DFT results

1. orthorhombic Ba<sub>3</sub>Sr<sub>2</sub>Pd (Immm), (010) surface plane, 9.3 Å thick film: HSE (remark: doubtful: it includes the strain energy of another functional's geometry) surface energy γ 0.3 J/m2
2. Nb2PdSi2 (P4/mbm), (100) surface, 9.6 Å film: r2SCAN+SOC (remark: doubtful: it includes the strain energy of another functional's geometry) surface energy γ 2.5 J/m2
3. monoclinic W<sub>3</sub>GaAl<sub>3</sub>Ge<sub>2</sub> (C2), (001) surface plane, 6.7 Å thick film: r2SCAN+SOC (remark: doubtful: it includes the strain energy of another functional's geometry) surface energy γ 2.1 J/m2
4. Ca5ZnPb3 (P63/mcm), (11-20) surface, 9.4 Å film: HSE (remark: doubtful: it includes the strain energy of another functional's geometry) surface energy γ 0.8 J/m2